formula; symmetry; system; functional; result; measured
scheelite-type MoSrO4; -; electrons in the conduction band; HSE06+SOC; "absolute Seebeck coefficient S(T = 600 K) at doping level N = 1e+18 cm⁻³ -717 μV K⁻¹; absolute Seebeck coefficient S(T = 600 K) at doping level N = 1e+19 cm⁻³ -519 μV K⁻¹; absolute Seebeck coefficient S(T = 600 K) at doping level N = 1e+20 cm⁻³ -324 μV K⁻¹; absolute Seebeck coefficient S(T = 600 K) at doping level N = 1e+21 cm⁻³ -149 μV K⁻¹"; -
Cu3In3O8; P21/c; at 600 K; r2SCAN; "lattice thermal conductivity κL in the a direction 4.5 W/m·K; LTC along the b-axis 3.8 W/m·K; κL along c 3.6 W/m·K"; -
MgSbAsO6; P-31c, trigonal; at a temperature of 600 K; r2SCAN; "phonon frequency below which 50% of the heat is carried for a grain size of 100 nm 114 cm-1; phonon frequency below which 90% of the heat is carried for a grain size of 100 nm 332 cm-1"; -
ordered Sr0.5Ca0.5N; C2/m, monoclinic; at a temperature of 300 K; r2SCAN; "a-axis κph within one 100 nm crystallite 2.5 W/m·K; b-axis lattice thermal conductivity of a single 100 nm grain 5.4 W/m·K; c-axis lattice thermal conductivity of a single 100 nm grain 3.2 W/m·K"; -
Nb4BaO6; P4/mmm, tetragonal; -; r2SCAN; ρ(300 K) 26 μΩ·cm; -
CdSiAsP; Cc, monoclinic; at a temperature of 600 K; r2SCAN; "lattice thermal conductivity κL in the a direction 4.7 W/m·K; LTC along the b-axis 3.8 W/m·K; κL along c 4.6 W/m·K"; -
perovskite ScYO3; -; -; r2SCAN; "average total dielectric constant (electronic + ionic) 25.4; mean polar optical phonon energy 71 meV; average phonon energy 42 meV"; ScYO3 (amorphous): static permittivity = 17 (film)
SnMnTl2Te4; I-42m, tetragonal; -; r²SCAN+rVV10 and PBEsol+U; "high-frequency dielectric constant ε∞ 13.9; ionic contribution to the dielectric constant 16.9; n 3.73; refractive index anisotropy (Δn) 0.100; below-bandgap Fresnel reflectance 0.333; electronic polarisability 49.7 Å³ per formula unit"; -